half-Heusler LiMgSb | GW (G₀W₀@PBE) | computed energy gap 1.78 eV